DFT results

PBEsol on HSE06 geometries run on m-HfO2, F–S defect pair (F_O–S_O), charge 0, spin 1/2, on the O site with 3 Hf at a mean 2.08 Å and the O site with 3 Hf at a mean 2.08 Å, about C1 symmetry, nucleus: Hf with 7 O at 2.05 to 2.27 Å, 3.49 Å from the atom with the most spin (remark: hardly checked against measurements for such a metal; this charge is never the stable one; the orbital term is left out, and may be large; the isotropic part lacks core polarization) finished: ¹⁷⁷Hf isotropic hyperfine parameter a_iso = 7.86 MHz, ¹⁷⁷Hf dipolar HFC A_dip (A∥ = A_iso + 2A_dip) = -0.43 MHz
r2SCAN meta-GGA run on Si(111), with one H on each top Si atom, after 7.8 exchanges per nm² of H for F, one impact of a neutral 50 eV Ar atom, incident along the normal, on a line that passes 1.72 Å from F 1.6 Å above the top and 1.72 Å from Si at the top, slab at 0 K (remark: not checked against measurements; the slab is thin for this impact; one trajectory, not a mean) finished: lasting energy change of the relaxed slab holding the Ar and whatever left it, at rest, relative to the untouched slab and the free projectile = 17.33 eV
r2SCAN meta-GGA run on h-BN [P63/mmc, No. 194], Mg-on-B substitution (Mg_B), total magnetic moment 1 μB for q = 0 and 0 μB for q = -1 (remark: it has rearranged away from the named sites; such values missed their lab check) finished: E(q = 0, R_eq of q = -1) − E(q = 0, R_eq of q = 0) = 0.48 eV, Huang–Rhys factor in charge state 0, starting from the geometry of charge state -1 = 13, ħΩ (charge 0, 0/-1 configuration coordinate) = 29 meV, E(q = -1, R_eq of q = 0) − E(q = -1, R_eq of q = -1) = 0.60 eV, Huang–Rhys factor in charge state -1, starting from the geometry of charge state 0 = 18, ħΩ (charge -1, 0/-1 configuration coordinate) = 27 meV
r2SCAN meta-GGA run on TiSi [Pnma, No. 62], interstitial Fe (Fe_i) (remark: not checked against measurements) finished: solution energy of Fe relative to bulk Fe = 2.59 eV
DFT (PBEsol) run on magnesium and niobium co-doped tetragonal-phase ZrO2 (P42/nmc), at 3.12% and 6.25% of cation sites, respectively, stress-free, Zr29Nb2MgO64 SQS supercell, one configuration (remark: the same calculation in r2SCAN+rVV10 missed its lab check) finished: energy relative to the polar o-phase (Pca2_1) = 20.1 meV per formula unit
DFT (PBEsol) run on Co [P63/mmc, No. 194], cleavage fracture on a (0001) plane decorated with Bi_Co substitutional defects, Bi coverage 4.78 atoms nm⁻² or 1 per 4 primitive 1×1 cells, no net cell charge, cleavage through a 1.98 Å interlayer gap finished: rigid decohesion energy at an opening of 2.2 Å = 3.391 J m⁻², decohesion energy for complete rigid separation = 3.627 J m⁻²
HISS run on interstitial H near the interfaces of the ZrO2/SiO2 stack on Si(001), 1.4 Å into the amorphous ZrO2 from interface 3, the second SiO2/ZrO2 interface, bound to 1 oxygen atoms in charge +1, to 2 zirconium atoms in charge -1 (remark: one site in one model; one charge is only metastable; the H stays a proton, with its electrons on the stack's own atoms; not converged with the cell's size; the same calculation in HSE06 missed its lab check) finished: E_t − E_v (0/-1), Si = -0.17 eV
r2SCAN meta-GGA run on 4H-SiC [P63mc, No. 186], P–Sc defect pair (P_C–Sc_Si), on the quasi-cubic site of C and the quasi-cubic site of Si, net spin 1 μB at charge +1 and 0 μB at charge 0 (remark: such values missed their lab check) finished: photoluminescence linewidth at 0 K for recombination of a conduction-band electron with the defect in charge state +1 = 0.36 eV
DFT (PBEsol) run on alpha-Ga2O3 [R-3c], Zn on Ga's site, charge +1, 2 unpaired electrons (remark: sensitive to a small gap between the defect's levels) finished: on-site force constant of Zn along the softest direction = 10.4 eV/Å², intermediate principal value of the onsite force-constant tensor Φ_ii of the zinc atom = 13.8 eV/Å², Zn self-force constant along the stiffest principal axis = 13.8 eV/Å²
r2SCAN meta-GGA run on substitutional magnesium (Mg_Ga) with additional hydrogen near the a-HfO2/a-InGaZnO4 heterointerface, 3.1 Å into the a-InGaZnO4 from interface 1 (remark: one site in one model; a metastable level in HSE06; the glass itself may hold the carrier; involves a charge at which the stack's own anions bond to each other; its depth differs with its charge; the same calculation in HSE06 missed its lab check) finished: E(+2/+1) − E_V, with E_V of amorphous InGaZnO4 = 1.47 eV
LAK on r2SCAN geometries run on amorphous In-Ga mixed oxide with a molar In-to-Ga ratio of 1:2, In atom (bonded to 7 O; 3.20 Å from the defect) at an O vacancy holding two H (charge 0; as two H on metals; the missing O was bonded to 2 Ga; nearest metals Ga at 1.7 Å, Ga at 1.9 Å, Ga at 2.6 Å, In at 3.4 Å and In at 3.5 Å) (remark: such values missed their lab check, which had only other elements; a learned potential made the glass; includes a lasting rearrangement of the glass) finished: QCC C_Q for In-115 = -74 MHz
r2SCAN on r2SCAN+rVV10 geometries run on bare C54-TiSi2(001), Ga atom (bonded to Si of the surface) of reacted GaCl3 (split into Ga (on Si) and 3 × Cl (on Ti)), coverage 0.64 per nm² (remark: the thin slab distorts; the surface is metastable, as it has a lower form; other products may be lower) finished: ground-state Bader charge of Ga = 0.60 e, final-state partial charge on Ga from Bader analysis, including the charge of the core hole = 0.68 e, extra electrons in the adsorbate's Bader volumes with the core hole relative to the ground state (overestimate of charge transfer) = 0.88
RPBE//r2SCAN+rVV10 run on clean cation-polar (A) GaAs(111)-2×2 surface, neutral B atom on Ga's site, periodic surface cell, 1.66 nm² (remark: r2SCAN+rVV10 missed its lab check) finished: surface segregation energy from the fifth atomic layer (negative if favorable) = -0.01 eV, ΔE_seg from the 5th to the 3rd atomic layer (negative favours segregation) = -0.17 eV
r2SCAN meta-GGA run on InGaZnO4 (R3m) with Sb on 4% of the In sites (4.9×10²⁰ cm⁻³), crystal with Ga and Zn in separate layers, periodic array of neutral dopants, at the undoped r2SCAN lattice, no spin-orbit coupling (remark: not checked against measurements) finished: calculated average in-gap impurity band energy relative to the VBM = 1.50 eV, calculated in-gap impurity band minimum (energy above the VBM) = 1.28 eV, calculated in-gap impurity band top (VBM = 0) = 1.56 eV, proportion of in-gap impurity band states occupied by electrons = 100 %, projection of the in-gap impurity band onto the Sb atom = 29 %, fraction of the in-gap impurity band localized on the nearest neighbors of Sb = 49 %
r2SCAN+rVV10 run on bare Pd(111), surface Pd atom (bonded to 9 Pd, and to Xe of the adsorbate; level with the adsorbate-free surface's top heavy atom) beside reacted XeF2 (split into Xe (on Pd) and 2 × F (on Pd)), coverage 0.95 per nm² (remark: other products may be lower) finished: length of the shortest palladium–palladium bond = 2.70 Å, longest Pd–Pd bond = 2.78 Å, distance from surface Pd to the bonded Xe atom of the adsorbate = 2.94 Å
ωB97M-V//r2SCAN+rVV10 run on Cl-passivated Ge(001)-(2×1), reaction AsH3(g) + Cl* → AsH2* + HCl(g) (exchange with a surface group; the two bonds swap partners) at a surface Sn atom next to Ge, periodic surface cell, 2.56 nm² (remark: not checked against measurements) finished: adsorption energy before reaction, E(adsorbed) − E(separated) = -0.26 eV, E(separated products) − E(separated reactants) = -0.14 eV, energy of reaction from isolated reactants to adsorbed products, before any product desorbs = -0.26 eV, E_des (product) = 0.12 eV
ωB97X-D3(BJ) run on gas-phase ligand-exchange TS for HfF4 + SiCl4 → HfClF3 + SiCl3F, along the singlet reaction coordinate finished: breaking hafnium–fluorine bond distance = 2.23 Å, Mayer bond order of the breaking Hf–F bond = 0.32, breaking silicon–chlorine bond distance = 2.30 Å, Mayer bond order of the breaking Si–Cl bond = 0.74, Hf-Cl distance (forming bond) = 2.59 Å, MBO(Hf···Cl) for the bond being formed = 0.50
HSE06 hybrid DFT run on monoclinic ZrO2 [P21/c, No. 14], Ti–vacancy defect pair (Ti_Zr–V_O), charge -1, spin 1/2, on the O site with 3 Zr at a mean 2.09 Å, about C1 symmetry, nucleus: Zr with 6 O at 2.04 to 2.29 Å, 3.85 Å from the atom with the most spin (remark: hardly checked against measurements for such a metal; the isotropic part lacks core polarization) finished: ⁹¹Zr anisotropic hyperfine coupling constant b (A∥ = a + 2b) = 3.98 MHz
rev-vdW-DF2 run on RuO4* dissociation to RuO3* + O* on the Ru/Si termination of CsCl-type RuSi(110), I-precovered at 4.1 nm⁻², cell cross-section 0.97 nm^2 (remark: the surface itself rearranges; the layer rearranges into a higher form than its reference, and a lower one may exist; an earlier saddle may be higher) finished: Ru-O bond length in the transition state (breaking bond) = 2.87 Å, magnitude of the imaginary frequency at the transition state in the rigid-slab approximation = 111 cm^-1, q_Bader(ads) at the TS = -3.69 e, zero-point energy correction to the forward activation energy = -0.01 eV
r2SCAN+rVV10 run on GeSe2 in the amorphous state, one CO molecule, at the limiting aperture of a single model cell, centered 1.98 Å from the closest atom of the undeformed glass, with a nearest contact of 2.93 Å from diffusant O to network Se (remark: not checked against measurements; a learned potential made the glass) finished: E_a for permeation (highest transition state on the easiest route through the glass vs. the free gas) = 0.55 eV, diffusion activation energy E_D (maximum along the most favourable pathway through the glass, measured from the most stable site) = 0.76 eV, ΔZPE (permeation barrier) = 0.03 eV
DFT (PBEsol) run on wurtzite-structure GaN containing 8.33 at.% zinc and 8.33 at.% hafnium relative to total cations, (0001) film, +2% biaxial strain, one Ga40Zn4Hf4N48 SQS, single-domain (remark: not checked against measurements) finished: piezoelectric constant e33 = 1.51 C/m², piezoelectric constant e31 = -0.32 C/m², piezoelectric constant e15 = -0.17 C/m², piezoelectric stress constant e31,f of a clamped thin film = -0.82 C/m²
HSE06 ΔSCF run on non-crystalline Al2O3 layer over a non-crystalline InGaZnO4 underlayer, O atom (bonded to 3 Al at 1.73 to 1.95 Å; 3.0 Å from the defect's centre; 3.1 Å into the amorphous Al2O3 from the interface) at an O vacancy with added Cl (charge +1; 2.1 Å into the amorphous Al2O3 from the interface) in a stack (remark: atoms' shifts narrowly missed their lab check; one small model of the interface; includes a wider rearrangement of the stack) finished: O 1s chemical shift from the average binding energy in the bulk-like region of the amorphous Al2O3 in the absence of the defect = 0.56 eV
RPBE-D3(0) on r2SCAN+rVV10 geometries run on one Cl atom on suspended single-layer hexagonal BN containing a one-ring (six-atom) vacancy with 6 edge atoms each passivated by a single H (remark: barely checked against measurements) finished: adsorption energy at the most favorable site (isolated-atom reference, positive if exothermic) = 0.83 eV, energy relative to ½ Cl2, at its deepest site = 0.47 eV, change in adsorption energy from the pristine sheet to the deepest site, negative if more strongly bound = -0.21 eV
r2SCAN+rVV10 run on tungsten (100) surface, bare before adsorption, with 2.5 × 10¹⁴ F atoms/cm² adsorbed, 0.80 nm^2 surface supercell (remark: r2SCAN+rVV10's magnetism here may be an artefact; this method missed its lab check on level shifts) finished: WF = 4.84 eV, Φ(modified) − Φ(unmodified) = 0.41 eV